| Compound | Case | Functional | Remark | Energy relative to AbA BaaB stacking [meV per unit cell] |
|---|---|---|---|---|
| bilayer of GaSe-type Ga2SSe (S-Ga-Ga-Se from the bottom) on H-MoTe2 midway between AbA BaaB and AbA CbbC stacking | sites lettered from the bottom, anions in capitals, strained to a common lattice | HSE06-D3(BJ) on r²SCAN+rVV10 geometries | not checked against measurements; sensitive to the layer spacing, which this method didn't relax | 28.92 |